1. glassy Zr50B39Ti11: r²SCAN (remark: a learned potential made the glass) mass density 5.852 g/cm³, average nearest-neighbor bond length 2.785 angstrom, ΔEf -0.319 eV atom⁻¹
2. amorphous Sb50Si18Te32: r²SCAN+rVV10 (remark: a learned potential made the glass) mass density 5.461 g/cm³, tensile modulus 27.5 GPa, mean coordination number ⟨r⟩ 2.92, average nearest-neighbor bond length 2.755 angstrom, ΔEf 0.0907 eV atom⁻¹
3. 53ZnO-30SiO2-17WO3 glass (mol%): r²SCAN+rVV10 (remark: a learned potential made the glass) mass density 4.705 g/cm³, tensile modulus 64.9 GPa, average cation coordination number 4.28, average nearest-neighbor bond length 1.850 angstrom, ΔEf -2.22 eV atom⁻¹
4. As25Ge15S60 glass: a learned potential mass density 2.822 g/cm³, number of atoms per unit volume 34.79 atoms/nm³, average coordination 2.551